Calculated properties

## Ba₂RhO₄ in #142
r2SCAN meta-GGA results
remark: may be too low, without LO-TO splitting
highest phonon frequency: 610 cm-1

## YAlO₂S in #99, temperature: 300 K
r2SCAN meta-GGA results
cubic forces at classical thermal displacements percent of harmonic: 13
four phonon percent of heat carrying phonons scattering: 4
tunnelling percent of conductivity: 1

## Ba2P2O7 in Pnma
r2SCAN meta-GGA results
strongest infrared line: 1084 cm-1
strongest infrared line's intensity: 1403 km/mol
total infrared intensity: 6786 km/mol
highest polar longitudinal frequency: 1173 cm-1

## Zn₃WN₄ in #121
r2SCAN meta-GGA results
largest Pockels coefficient: 3.21 pm/V
largest n3r: 52.8 pm/V
largest n3r over the permittivity along the field: 4.18 pm/V

## ZrVO4F in C2/m, holes
HSE06 with spin–orbit coupling results
remark: The holes are so heavy that they may hop rather than move in bands, which the calculation assumes
Seebeck coefficient at 600 K (doping 1e+18 per cm³): 801 μV/K
Seebeck coefficient at 600 K (doping 1e+19 per cm³): 603 μV/K
Seebeck coefficient at 600 K (doping 1e+20 per cm³): 404 μV/K
Seebeck coefficient at 600 K (doping 1e+21 per cm³): 201 μV/K

## Cs₂KAl₃F₁₂ in #166, electrons
r2SCAN with spin–orbit coupling results
highest power factor over relaxation time (300 K): 3.0 ×10¹⁰ W/(m K² s)
highest power factor over relaxation time (600 K): 8.2 ×10¹⁰ W/(m K² s)
highest power factor over relaxation time (900 K): 15 ×10¹⁰ W/(m K² s)

## LaPd5 in P6/mmm
r2SCAN meta-GGA results
electron phonon coupling lambda: 0.70
three lowest branches share of lambda: 45 %
superconducting temperature: 2.3 K
superconducting temperature anisotropic: 3.0 K
superconducting temperature by McMillan's formula: 2.5 K
superconducting temperature by Allen and Dynes formula: 2.6 K

## CuAlTeSe in #9
r2SCAN with spin–orbit coupling results
undoped Seebeck coefficient (900 K): -587 μV/K

## BiZrO₄ in #2
r2SCAN with spin–orbit coupling results
remark: The undoped crystal's own electrons and holes change the coefficient by 10 μV/K or more up to 10¹⁸ per cm³ at 900 K, and the second set's often at heavier doping and lower temperature too. Those values hang on the gap, and on giving electrons and holes the same relaxation time. r2SCAN usually makes a gap too narrow. HSE06 gives these bands a gap of 2.26 eV
undoped Seebeck coefficient with scattering by density of states (900 K): -818 μV/K

## ZrRh in #62
r2SCAN meta-GGA results
resistivity rise at 300 K: 0.35 % per K
resistivity at 77 K: 5.6 μΩ cm
resistivity of 8nm wire along best of three axes at 300 K: 50 μΩ cm
current weighted mean free path at 300 K: 7.7 nm
Drude lifetime at 300 K: 16 fs
electronic thermal conductivity by Wiedemann Franz at 300 K: 23 W/(m K)

## HgIn₄P₄S in #160
r2SCAN meta-GGA results
refractive indices for light polarised (across c): 3.065
refractive indices for light polarised (along c): 3.108

## MgGaAlTe₃Se in #1, electrons
r2SCAN with spin–orbit coupling results
Seebeck coefficient at 600 K (doping 1e+18 per cm³): -490 μV/K
Seebeck coefficient at 600 K (doping 1e+19 per cm³): -297 μV/K
Seebeck coefficient at 600 K (doping 1e+20 per cm³): -143 μV/K
Seebeck coefficient at 600 K (doping 1e+21 per cm³): -66 μV/K

## Sr₃Ga₄O₉ in #2, electrons
r2SCAN with spin–orbit coupling results
highest power factor over relaxation time (300 K): 2.6 ×10¹⁰ W/(m K² s)
highest power factor over relaxation time (600 K): 7.1 ×10¹⁰ W/(m K² s)
highest power factor over relaxation time (900 K): 13 ×10¹⁰ W/(m K² s)

## GeSi2As4 in I-42m, at 600 K
r2SCAN meta-GGA results
lattice thermal conductivity: 7.1 W/(m K)
isotopically pure lattice thermal conductivity: 7.2 W/(m K)
lattice thermal conductivity in 100 nm grains: 4.5 W/(m K)
lattice thermal diffusivity: 4.0 mm²/s
isochoric heat capacity: 1.80 MJ/(m³ K)
heat capacity weighted anharmonic linewidth percent of frequency: 1.2

## Pb₂ZrTiO₆ in #99
r2SCAN meta-GGA results
electron Frohlich coupling: 3.29
electron polaron binding: 186 meV
electron polaron mass: 3.2 m_e
hole Frohlich coupling: 2.12
hole polaron binding: 118 meV
hole polaron mass: 0.92 m_e

## NiCr₅S₈ in #10
r2SCAN meta-GGA results
mean on site force constant (Ni): 73 N/m
mean on site force constant (Cr): 169 N/m
mean on site force constant (S): 140 N/m